Relaxed structures from a DFT study of a Si vacancy near the interface of SiO2 on Si0.75Ge0.25(001) strained to Si

They can include metastable forms and reference structures, such as a clean host or a free molecule. Learned potentials proposed many of the starting structures, and made any amorphous part.

A periodic cell (Ge20H6O69Si112, charge -1, net moment 1 μB), relaxed in r2SCAN:
207
Lattice="10.8886 0 0 0 10.8886 0 0.5327 0.1803 30.2467" pbc="T T T"
O 2.813 8.212 0.148
O 8.322 2.72 0.252
Si 1.661 7.12 0.614
Si 3.935 9.334 0.623
Si 1.283 1.288 0.713
Si 4.407 4.108 0.658
Si 7.45 7.387 0.748
Si 9.144 9.108 0.74
Si 7.248 1.579 0.783
Si 9.437 3.783 0.854
Si 2.805 5.415 1.841
Si 5.574 8.208 1.926
Si 2.825 0.047 1.968
Si 8.309 5.531 1.96
Si 0.089 8.212 1.973
Si 5.677 2.767 2.072
Si 8.287 10.849 2.091
Si 10.926 2.602 2.181
Si 4.193 6.781 3.244
Si 4.204 1.402 3.329
Si 1.489 4.072 3.309
Si 1.461 9.564 3.34
Si 6.99 4.161 3.394
Si 9.686 6.807 3.369
Si 6.839 9.55 3.396
Si 9.6 1.275 3.517
Si 2.852 8.168 4.639
Si 2.856 2.758 4.699
Ge 0.119 5.404 4.748
Ge 5.512 5.449 4.728
Si 8.273 8.178 4.697
Si 8.291 2.754 4.766
Ge 0.106 10.819 4.836
Ge 5.491 10.9 4.781
Ge 1.497 1.399 6.139
Si 4.168 4.08 6.135
Ge 1.511 6.831 6.111
Ge 6.914 6.834 6.133
Si 4.129 9.492 6.127
Ge 6.909 1.407 6.156
Si 9.637 4.053 6.163
Si 9.582 9.469 6.167
Si 5.515 2.749 7.52
Si 10.98 2.718 7.541
Si 2.838 5.437 7.517
Si 8.269 5.416 7.5
Si 10.97 8.146 7.506
Si 5.508 8.181 7.514
Si 2.811 10.862 7.509
Si 8.26 10.869 7.516
Si 4.151 1.374 8.835
Si 9.605 6.79 8.847
Si 9.613 1.334 8.883
Si 1.471 4.071 8.867
Si 6.92 4.057 8.874
Si 4.156 6.823 8.892
Si 1.436 9.507 8.862
Si 6.878 9.53 8.866
Si 2.821 2.709 10.225
Si 8.256 2.68 10.246
Ge 5.537 5.423 10.243
Ge 10.956 5.413 10.233
Si 8.266 8.173 10.188
Ge 5.458 10.881 10.233
Si 2.785 8.189 10.256
Ge 10.959 10.838 10.289
Si 4.157 4.046 11.609
Si 9.632 4.003 11.607
Ge 6.926 6.844 11.631
Ge 1.516 1.33 11.674
Ge 6.865 1.327 11.667
Ge 1.405 6.832 11.673
Si 9.572 9.445 11.654
Si 4.061 9.584 11.661
Si 8.302 5.383 12.935
Si 5.477 8.251 12.92
Si 5.459 2.709 13.029
Si 11.004 2.692 12.994
Si 2.84 5.435 12.951
Si 8.207 10.765 13.01
Si 10.886 8.147 13.112
Si 2.715 10.813 13.204
Si 9.557 1.329 14.228
Si 4.119 6.918 14.24
Si 1.526 4.066 14.304
Si 6.834 4.159 14.256
Si 9.548 6.692 14.436
Si 6.833 9.424 14.431
Si 4.161 1.358 14.477
Si 1.144 9.565 14.595
Si 8.258 2.792 15.456
Ge 5.804 5.872 15.557
Si 7.682 7.533 15.656
Si 2.755 8.198 15.693
Si 3.009 2.959 15.788
Ge 11.091 5.403 15.755
Ge 5.602 10.911 15.861
Si 10.083 10.727 15.978
Si 9.984 3.597 16.796
Si 7.43 1.201 16.909
O 8.685 0.126 16.994
O 0.381 0.424 16.966
Si 4.294 4.634 16.959
O 2.165 2.339 17.082
Si 1.832 6.559 17.088
Si 4.164 9.457 17.094
Si 0.628 1.941 17.462
O 3.071 5.566 17.576
Ge 7.832 7.67 18.04
H 3.293 10.282 17.987
O 5.154 3.914 18.146
H 9.461 3.989 18.112
O 7.005 1.963 18.324
O 1.082 7.156 18.412
O 9.499 8.355 18.5
Si 5.695 8.654 18.701
Si 6.377 3.296 19.007
O 0.437 1.89 19.063
Si 10.596 7.406 19.231
O 7.531 4.418 19.263
O 9.872 5.954 19.509
Si 8.233 5.847 19.576
O 5.906 10.045 19.558
O 5.069 7.54 19.765
O 5.753 2.927 20.444
Si 10.869 1.38 20.5
O 11.067 8.111 20.624
O 9.252 1.247 20.747
O 0.591 10.785 20.805
O 7.936 6.244 21.132
Si 5.587 10.448 21.09
O 4.509 0.744 21.224
O 3.186 2.979 21.219
Si 4.701 7.614 21.346
Si 4.644 2.34 21.449
O 0.537 2.515 21.485
Si 10.86 9.451 21.491
O 3.169 7.14 21.582
O 9.265 9.704 21.727
O 6.966 10.987 21.73
Si 8.556 0.269 21.848
O 1.569 4.93 21.838
O 4.971 9.142 21.837
Si 1.811 3.318 22.03
O 5.631 6.639 22.23
Si 7.121 6.095 22.509
Si 2.414 6.098 22.567
O 5.196 2.64 22.944
O 0.679 9.262 22.932
O 7.083 4.539 22.962
O 8.837 0.89 23.314
O 3.554 5.303 23.402
O 1.887 2.8 23.551
O 1.496 6.877 23.634
O 7.757 6.996 23.696
Si 6.226 3.489 23.849
Si 0.712 8.193 24.134
H 2.308 3.325 24.238
O 10.116 7.75 24.55
Si 8.146 1.177 24.735
O 7.194 2.48 24.651
O 5.384 4.338 24.946
Si 3.997 5.155 24.933
Si 8.672 7.237 25.004
O 7.268 10.766 25.18
O 1.438 8.836 25.412
O 2.801 4.294 25.624
O 4.148 6.608 25.592
O 9.354 1.478 25.766
O 8.796 5.813 25.78
O 8.045 8.364 25.998
O 5.508 8.846 26.01
Si 6.96 9.553 26.21
H 2.924 10.716 26.206
O 0.772 2.755 26.424
Si 4.581 7.701 26.698
Si 2.191 9.53 26.658
Si 10.177 2.268 26.899
Si 2.055 3.615 26.889
O 9.357 3.621 27.273
Si 8.985 5.202 27.264
O 3.252 8.436 27.262
O 3.129 2.638 27.592
O 5.286 4.192 27.679
O 6.979 10.212 27.694
O 5.394 6.877 27.844
O 1.096 9.979 27.766
O 1.653 4.821 27.872
O 5.393 1.474 27.961
O 10.186 6.05 27.972
O 10.372 1.213 28.119
O 7.6 5.394 28.066
Si 4.584 2.841 28.263
Si 6.024 5.475 28.371
Si 6.162 0.261 28.731
Si 0.586 5.56 28.829
Si 11.036 10.78 28.803
O 9.923 9.762 29.407
O 1.368 6.782 29.529
O 5.091 10.222 29.52
H 7.703 7.344 29.557
O 7.208 0.969 29.722
O 4.435 3.119 29.851
O 10.93 4.473 29.881
H 2.333 2.425 29.977
O 5.788 5.364 29.975
O 0.984 0.342 30.104

A periodic cell (Ge20H6O69Si112), relaxed in r2SCAN:
207
Lattice="10.8886 0 0 0 10.8886 0 0.5327 0.1803 30.2467" pbc="T T T"
O 2.825 8.221 0.137
O 8.328 2.737 0.249
Si 1.668 7.133 0.6
Si 3.948 9.343 0.613
Si 1.305 1.296 0.69
Si 4.432 4.133 0.65
Si 9.172 9.129 0.748
Si 7.26 1.59 0.772
Si 9.447 3.796 0.848
Si 7.479 7.402 0.754
Si 2.824 5.432 1.833
Si 5.596 8.224 1.922
Si 2.843 0.061 1.962
Si 8.337 5.549 1.971
Si 0.119 8.232 1.979
Si 5.704 2.793 2.071
Si 8.308 10.871 2.092
Si 0.053 2.605 2.165
Si 4.218 6.796 3.243
Si 4.231 1.421 3.321
Si 1.512 4.078 3.296
Si 1.492 9.582 3.347
Si 7.02 4.178 3.405
Si 9.72 6.828 3.376
Si 6.865 9.567 3.393
Si 9.624 1.294 3.521
Si 2.891 8.191 4.645
Si 2.889 2.779 4.696
Ge 0.16 5.42 4.744
Ge 5.546 5.474 4.736
Si 8.31 8.209 4.7
Ge 5.526 0.037 4.778
Si 8.329 2.777 4.779
Ge 0.14 10.844 4.841
Ge 1.539 1.419 6.143
Si 4.204 4.096 6.139
Ge 1.553 6.846 6.112
Ge 6.962 6.862 6.136
Si 4.176 9.516 6.131
Ge 6.945 1.426 6.165
Si 9.684 4.077 6.171
Si 9.618 9.501 6.18
Si 5.561 2.774 7.531
Si 8.324 5.449 7.506
Si 2.887 5.462 7.525
Si 5.566 8.215 7.521
Si 11.011 8.167 7.504
Si 2.861 10.889 7.516
Si 8.305 10.909 7.542
Si 0.147 2.746 7.55
Si 4.203 1.395 8.854
Si 9.662 1.39 8.908
Si 1.528 4.094 8.884
Si 6.972 4.095 8.874
Si 4.227 6.841 8.89
Si 9.664 6.817 8.867
Si 1.488 9.52 8.854
Si 6.932 9.557 8.895
Si 2.897 2.751 10.249
Si 2.858 8.208 10.236
Si 8.313 8.183 10.221
Si 8.323 2.772 10.277
Ge 11.027 5.446 10.256
Ge 5.608 5.453 10.265
Ge 11.006 10.849 10.272
Ge 5.529 10.928 10.267
Ge 1.543 1.369 11.642
Si 4.151 9.562 11.649
Ge 6.94 1.411 11.68
Si 4.242 4.086 11.653
Si 9.662 4.13 11.678
Ge 1.536 6.828 11.671
Ge 6.965 6.869 11.691
Si 9.619 9.483 11.656
Si 11.046 2.747 12.966
Si 2.957 5.46 13.036
Si 10.979 8.135 13.038
Si 5.554 8.286 12.993
Si 8.203 10.784 13.001
Si 5.582 2.798 13.1
Si 8.375 5.525 13.101
Si 2.845 10.879 13.112
Si 9.62 1.333 14.165
Si 1.62 4.015 14.299
Si 6.967 4.214 14.432
Si 4.273 6.921 14.377
Si 1.411 9.479 14.408
Si 4.267 1.367 14.454
Si 7.063 9.292 14.456
Si 9.719 6.83 14.562
Si 8.381 2.71 15.589
Si 10.628 10.664 15.562
Ge 0.278 5.33 15.727
Si 3.043 2.853 15.793
Ge 5.833 5.808 15.842
Si 2.782 8.134 15.765
Ge 5.613 10.716 15.787
O 9.322 9.793 16.03
Si 8.917 8.211 16.349
O 0.367 0.4 16.921
Si 6.971 1.401 16.863
Si 10.07 3.592 16.904
Si 4.261 4.503 16.97
O 2.205 2.229 17.084
Si 1.843 6.434 17.125
Si 3.992 9.572 17.134
Si 0.665 1.888 17.482
O 3.073 5.458 17.555
Ge 7.063 7.221 17.557
O 10.006 8.069 17.637
H 3.11 10.564 17.806
H 9.572 3.996 18.224
O 4.983 3.862 18.279
O 6.74 1.954 18.367
O 1.188 6.817 18.565
Si 5.394 8.543 18.669
Si 10.589 7.325 18.94
O 0.463 1.763 19.067
Si 6.242 3.329 19.115
O 7.465 4.377 19.209
O 9.604 6.082 19.308
Si 7.985 5.913 19.439
O 5.95 9.838 19.54
O 4.753 7.509 19.783
O 10.785 8.267 20.232
Si 10.841 1.34 20.519
O 5.714 2.996 20.58
O 9.216 1.192 20.703
O 0.566 10.766 20.873
O 7.725 6.282 21.009
Si 5.573 10.382 21.029
O 4.524 0.717 21.072
O 3.122 2.889 21.29
Si 4.535 7.618 21.392
Si 10.771 9.386 21.38
Si 4.594 2.279 21.497
O 0.463 2.516 21.469
O 3.014 7.175 21.723
O 9.212 9.674 21.742
O 6.931 10.953 21.678
Si 8.516 0.243 21.837
O 1.519 4.893 21.847
O 4.883 9.147 21.827
Si 1.741 3.282 22.064
O 5.504 6.644 22.23
Si 6.998 6.079 22.44
Si 2.335 6.033 22.649
O 0.664 8.945 22.712
O 6.958 4.51 22.86
O 5.144 2.513 23.005
O 8.801 0.885 23.286
O 3.516 5.22 23.4
O 1.756 2.78 23.59
O 7.7 6.935 23.624
Si 6.186 3.452 23.823
O 1.412 6.712 23.784
Si 0.642 8.101 24.084
H 2.226 3.272 24.271
O 10.021 7.774 24.5
O 7.213 2.503 24.62
Si 8.135 1.181 24.722
O 5.375 4.309 24.933
Si 3.985 5.119 24.932
Si 8.592 7.215 24.946
O 7.242 10.78 25.165
O 1.361 8.901 25.277
O 4.157 6.593 25.54
O 2.802 4.261 25.641
O 9.353 1.48 25.741
O 8.765 5.808 25.742
O 7.942 8.335 25.932
O 5.434 8.888 26.007
H 2.888 10.706 26.138
Si 6.907 9.56 26.184
O 0.756 2.764 26.453
Si 2.122 9.531 26.561
Si 4.524 7.704 26.656
Si 10.151 2.277 26.893
Si 2.046 3.614 26.915
Si 8.959 5.213 27.234
O 3.15 8.401 27.162
O 9.316 3.628 27.252
O 3.114 2.64 27.634
O 5.261 4.211 27.67
O 1.031 9.985 27.675
O 6.968 10.213 27.673
O 5.333 6.897 27.821
O 1.655 4.845 27.872
O 10.171 6.05 27.942
O 5.403 1.491 27.954
O 7.572 5.438 28.028
O 10.329 1.223 28.116
Si 4.586 2.852 28.266
Si 5.996 5.506 28.345
Si 6.168 0.27 28.718
Si 0.572 5.58 28.813
Si 11.038 10.794 28.763
O 9.951 9.78 29.42
O 1.346 6.802 29.531
O 5.096 10.234 29.512
H 7.742 7.346 29.564
O 7.218 0.968 29.719
O 4.475 3.124 29.86
O 10.922 4.493 29.869
O 1.057 0.364 30.016
H 2.373 2.478 30.012
O 5.784 5.398 29.955

A periodic cell (Ge20H6O69Si112), relaxed in r2SCAN:
207
Lattice="10.8886 0 0 0 10.8886 0 0.5327 0.1803 30.2467" pbc="T T T"
O 2.824 8.197 0.142
O 8.339 2.712 0.238
Si 4.411 4.114 0.639
Si 1.664 7.104 0.583
Si 3.941 9.32 0.62
Si 1.286 1.283 0.706
Si 7.461 7.377 0.739
Si 9.15 9.102 0.729
Si 7.261 1.572 0.755
Si 9.454 3.781 0.826
Si 2.819 5.417 1.833
Si 8.33 5.526 1.948
Si 0.105 8.207 1.949
Si 5.592 8.202 1.922
Si 2.834 0.041 1.956
Si 5.696 2.772 2.047
Si 8.305 10.85 2.076
Si 0.059 2.615 2.17
Si 4.218 6.773 3.239
Si 4.228 1.401 3.304
Si 1.514 4.075 3.303
Si 1.482 9.553 3.326
Si 7.015 4.152 3.383
Si 9.712 6.806 3.351
Si 6.866 9.549 3.384
Si 9.626 1.274 3.502
Si 2.885 8.168 4.63
Si 2.891 2.759 4.685
Ge 0.15 5.413 4.735
Ge 5.548 5.447 4.726
Si 8.313 8.187 4.683
Si 8.324 2.753 4.76
Ge 0.139 10.819 4.823
Ge 5.522 10.908 4.76
Ge 1.537 1.397 6.124
Ge 6.942 1.401 6.148
Si 4.205 4.071 6.131
Ge 1.549 6.83 6.101
Ge 6.967 6.84 6.119
Si 4.174 9.496 6.108
Si 9.677 4.06 6.15
Si 9.629 9.469 6.167
Si 0.144 2.731 7.524
Si 5.559 2.746 7.522
Si 2.877 5.436 7.508
Si 8.323 5.428 7.495
Si 0.136 8.144 7.509
Si 5.565 8.194 7.496
Si 2.865 10.867 7.493
Si 8.309 10.88 7.513
Si 4.196 1.365 8.843
Si 1.506 9.512 8.85
Si 9.657 1.372 8.867
Si 1.525 4.067 8.874
Si 6.963 4.076 8.858
Si 4.22 6.82 8.856
Si 9.678 6.778 8.863
Si 6.943 9.527 8.866
Si 2.881 2.716 10.244
Si 8.322 2.744 10.246
Ge 5.572 5.423 10.234
Si 2.884 8.191 10.228
Si 8.322 8.151 10.195
Ge 5.552 10.904 10.238
Ge 11.018 10.867 10.235
Ge 11.025 5.396 10.278
Si 4.223 4.049 11.639
Ge 6.982 6.795 11.631
Si 4.211 9.537 11.639
Si 9.638 9.49 11.586
Ge 1.529 1.353 11.662
Ge 6.915 1.424 11.658
Si 9.66 4.041 11.692
Ge 1.555 6.807 11.651
Si 8.25 10.812 12.93
Si 2.946 5.422 13.034
Si 10.966 8.145 12.98
Si 5.623 8.21 12.975
Si 11.021 2.684 13.06
Si 5.569 2.801 13.113
Si 8.322 5.427 13.074
Si 2.888 10.864 13.068
Si 9.555 1.27 14.278
Si 1.51 4.105 14.348
Si 4.395 6.785 14.341
Si 1.59 9.325 14.31
Si 4.238 1.374 14.432
Si 9.522 6.944 14.38
Si 7.076 9.396 14.36
Si 6.959 4.144 14.523
Si 2.928 8 15.639
O 0.82 9.991 15.593
Si 8.286 2.612 15.712
Si 2.919 2.836 15.828
Ge 10.942 5.48 15.763
Ge 5.622 10.803 15.818
Ge 5.849 5.776 15.956
Si 10.38 10.837 16.014
O 1.971 1.957 16.866
Si 9.97 3.647 16.946
Si 3.973 9.533 17.02
Si 4.097 4.552 17.107
Si 1.721 6.57 17.067
Si 7.153 1.151 17.2
Si 0.393 1.725 17.29
Si 8.845 9.49 17.364
O 2.841 5.493 17.61
Ge 7.141 7.493 17.579
H 2.993 10.493 17.597
O 8.038 10.835 17.898
H 9.529 4 18.309
O 6.647 2.113 18.411
O 1.032 7.292 18.359
O 4.822 3.996 18.452
O 9.811 8.925 18.573
Si 5.312 8.601 18.658
O 11.189 1.278 18.84
Si 6.194 3.484 19.138
O 7.379 4.6 19.122
Si 10.595 7.645 19.216
O 9.615 6.342 19.264
Si 7.989 6.101 19.422
O 5.784 9.935 19.506
O 4.699 7.558 19.779
Si 10.887 1.249 20.41
O 9.291 1.163 20.747
O 5.804 3.137 20.653
O 11.078 8.121 20.686
O 0.608 2.604 21.012
O 7.772 6.354 21.027
Si 5.576 10.428 21.033
O 0.679 10.78 21
O 4.606 0.818 21.146
O 3.216 2.998 21.283
Si 4.528 7.67 21.393
Si 4.676 2.386 21.533
Si 10.928 9.43 21.632
O 7.01 10.86 21.614
O 1.542 4.973 21.7
O 3.008 7.262 21.753
O 4.892 9.192 21.839
Si 8.569 0.226 21.865
Si 1.743 3.354 21.866
O 9.341 9.688 21.877
O 5.501 6.66 22.188
Si 7.005 6.133 22.437
Si 2.31 6.075 22.599
O 7.005 4.573 22.895
O 0.78 9.163 23.036
O 5.18 2.592 23.058
O 8.729 0.947 23.296
O 1.53 2.832 23.376
O 3.473 5.252 23.372
O 7.648 7.004 23.642
O 1.344 6.699 23.726
Si 6.215 3.539 23.87
H 2.016 3.242 24.1
Si 0.647 8.07 24.214
O 9.995 7.748 24.483
Si 8.086 1.213 24.744
O 7.213 2.577 24.698
O 5.372 4.425 24.934
Si 3.929 5.139 24.908
Si 8.562 7.235 24.956
O 7.172 10.814 25.163
O 2.776 4.198 25.564
O 4.017 6.598 25.58
O 1.317 8.63 25.555
O 9.319 1.438 25.766
O 8.709 5.823 25.754
O 7.961 8.383 25.938
O 5.436 8.84 25.959
H 2.818 10.608 26.056
Si 6.879 9.569 26.165
O 0.753 2.705 26.398
Si 4.532 7.684 26.666
Si 2.137 9.464 26.669
Si 10.151 2.25 26.88
Si 2.032 3.576 26.856
O 9.347 3.623 27.22
Si 8.957 5.2 27.227
O 3.244 8.436 27.3
O 3.1 2.623 27.602
O 5.265 4.173 27.662
O 6.927 10.197 27.663
O 1.627 4.812 27.805
O 5.39 6.854 27.774
O 1.11 10.01 27.795
O 10.169 6.044 27.929
O 5.37 1.466 27.964
O 10.344 1.218 28.122
O 7.589 5.368 28.063
Si 4.559 2.832 28.259
Si 6.008 5.462 28.335
Si 6.151 0.255 28.719
Si 0.576 5.553 28.778
Si 11.016 10.793 28.809
O 9.912 9.754 29.396
O 1.376 6.759 29.498
O 5.096 10.219 29.53
H 7.712 7.326 29.55
O 7.219 0.958 29.697
O 4.424 3.118 29.85
O 10.929 4.469 29.843
O 5.761 5.378 29.942
H 2.338 2.396 29.951
O 0.932 0.353 30.134

A periodic cell (Ge20H6O69Si112), relaxed in r2SCAN:
207
Lattice="10.8886 0 0 0 10.8886 0 0.5327 0.1803 30.2467" pbc="T T T"
O 2.82 8.212 0.143
O 8.323 2.73 0.246
Si 4.414 4.128 0.644
Si 1.661 7.122 0.596
Si 3.943 9.335 0.617
Si 1.294 1.286 0.693
Si 9.161 9.122 0.747
Si 7.251 1.583 0.76
Si 9.444 3.789 0.841
Si 7.468 7.395 0.757
Si 2.814 5.427 1.839
Si 5.588 8.217 1.931
Si 2.837 0.055 1.965
Si 8.331 5.542 1.969
Si 0.109 8.225 1.974
Si 5.693 2.787 2.06
Si 8.295 10.867 2.089
Si 0.044 2.598 2.17
Si 4.222 1.419 3.321
Si 1.501 4.075 3.302
Si 4.207 6.791 3.25
Si 1.481 9.577 3.347
Si 7.007 4.172 3.4
Si 9.71 6.824 3.376
Si 6.857 9.566 3.4
Si 9.609 1.288 3.524
Si 2.881 2.777 4.701
Ge 5.537 5.467 4.741
Si 2.879 8.188 4.651
Si 8.305 8.208 4.706
Ge 5.516 0.039 4.782
Si 8.314 2.776 4.781
Ge 0.148 5.419 4.75
Ge 0.127 10.838 4.844
Ge 1.521 1.423 6.144
Ge 1.542 6.845 6.122
Ge 6.951 6.862 6.137
Si 4.162 9.519 6.133
Ge 6.931 1.43 6.173
Si 4.194 4.094 6.151
Si 9.667 4.079 6.175
Si 9.617 9.491 6.197
Si 2.875 5.463 7.539
Si 8.308 5.451 7.514
Si 5.556 8.22 7.522
Si 11.008 8.153 7.535
Si 2.841 10.892 7.515
Si 8.303 10.916 7.542
Si 0.134 2.756 7.558
Si 5.547 2.776 7.551
Si 4.168 1.399 8.86
Si 9.654 1.396 8.913
Si 1.511 4.105 8.906
Si 6.962 4.104 8.89
Si 4.223 6.843 8.896
Si 9.65 6.797 8.897
Si 1.486 9.524 8.873
Si 6.929 9.562 8.887
Si 8.304 8.191 10.222
Ge 5.521 10.94 10.246
Si 2.864 2.755 10.268
Si 8.323 2.782 10.285
Ge 10.992 5.417 10.32
Ge 5.596 5.466 10.286
Si 2.869 8.218 10.26
Ge 10.996 10.856 10.282
Ge 6.908 1.438 11.65
Ge 1.511 1.367 11.672
Si 4.215 4.096 11.655
Ge 1.536 6.845 11.689
Ge 6.981 6.876 11.699
Si 4.215 9.539 11.664
Si 9.59 9.51 11.659
Si 9.654 4.064 11.767
Si 8.132 10.796 12.971
Si 10.993 2.629 13.108
Si 5.573 2.828 13.085
Si 2.917 5.449 13.055
Si 8.377 5.543 13.12
Si 10.933 8.168 13.077
Si 5.605 8.278 13.066
Si 2.921 10.938 13.091
Si 1.674 9.323 14.226
Si 9.457 1.229 14.3
Si 1.58 4.002 14.33
Si 6.932 4.268 14.413
Si 4.263 6.901 14.375
Si 4.319 1.379 14.466
Si 7.069 9.373 14.541
Si 9.717 6.844 14.609
Si 8.24 2.768 15.6
Si 3.008 2.799 15.773
Ge 11.129 5.295 15.78
Si 2.811 8.123 15.842
Ge 5.648 10.845 15.848
Ge 5.783 5.798 15.891
Si 9.666 10.614 16.175
Si 8.948 8.336 16.303
O 11.16 0.143 16.739
O 2.141 1.981 16.928
Si 10.056 3.47 16.868
Si 4.218 4.431 16.999
Si 7.266 1.246 17.069
Si 4.04 9.615 17.133
Si 1.826 6.391 17.154
O 8.571 0.271 17.318
Si 0.604 1.64 17.332
Ge 7.094 7.257 17.526
O 3.04 5.399 17.604
O 9.99 8.188 17.674
H 3.099 10.527 17.836
O 4.995 3.75 18.249
H 9.662 3.828 18.245
O 6.837 1.901 18.501
O 1.183 6.872 18.563
Si 5.431 8.565 18.658
O 0.417 1.503 18.918
Si 10.583 7.384 18.942
Si 6.284 3.298 19.103
O 7.469 4.401 19.119
O 9.614 6.111 19.257
Si 7.997 5.922 19.394
O 5.99 9.861 19.523
O 4.796 7.532 19.78
O 10.788 8.284 20.264
Si 10.856 1.312 20.438
O 5.755 3.087 20.598
O 9.243 1.208 20.704
O 0.589 10.786 20.943
O 4.564 0.775 21.017
O 7.731 6.255 20.974
Si 5.601 10.428 20.998
O 0.523 2.603 21.201
O 3.165 2.945 21.264
Si 4.571 7.664 21.387
Si 10.777 9.403 21.414
Si 4.632 2.33 21.476
O 3.051 7.225 21.726
O 6.949 10.993 21.672
Si 8.533 0.272 21.836
O 1.55 4.958 21.758
O 4.899 9.202 21.803
O 9.218 9.696 21.768
Si 1.739 3.339 21.94
O 5.542 6.701 22.239
Si 7.024 6.091 22.42
Si 2.36 6.062 22.614
O 0.66 8.947 22.746
O 6.96 4.533 22.875
O 5.154 2.525 23
O 8.802 0.919 23.289
O 3.524 5.224 23.367
O 1.621 2.826 23.463
O 7.768 6.94 23.588
Si 6.186 3.468 23.826
O 1.432 6.706 23.767
Si 0.665 8.088 24.104
H 2.104 3.269 24.167
O 7.206 2.518 24.634
O 10.06 7.749 24.562
Si 8.119 1.188 24.72
O 5.359 4.315 24.933
Si 3.961 5.109 24.909
Si 8.606 7.21 24.944
O 7.22 10.782 25.145
O 1.4 8.887 25.29
O 4.11 6.576 25.547
O 2.773 4.234 25.591
O 9.326 1.461 25.76
O 8.737 5.803 25.751
O 7.938 8.34 25.908
O 5.427 8.865 25.978
Si 6.892 9.556 26.158
H 2.895 10.709 26.171
O 0.746 2.738 26.425
Si 4.519 7.688 26.646
Si 2.136 9.524 26.581
Si 10.144 2.264 26.89
Si 2.031 3.601 26.88
Si 8.95 5.204 27.238
O 3.167 8.401 27.189
O 9.325 3.623 27.253
O 3.101 2.641 27.616
O 5.255 4.199 27.668
O 1.032 9.969 27.688
O 6.942 10.205 27.653
O 1.631 4.833 27.836
O 5.345 6.884 27.802
O 10.159 6.047 27.948
O 5.38 1.48 27.959
O 7.57 5.411 28.048
O 10.338 1.218 28.121
Si 4.567 2.846 28.26
Si 5.991 5.493 28.34
Si 6.157 0.261 28.709
Si 0.568 5.567 28.8
Si 11.033 10.784 28.767
O 9.938 9.773 29.419
O 1.355 6.781 29.522
O 5.098 10.224 29.519
H 7.724 7.34 29.568
O 7.215 0.961 29.703
O 4.447 3.124 29.854
O 10.926 4.482 29.866
O 1.042 0.345 30.034
H 2.354 2.462 30.005
O 5.762 5.396 29.95
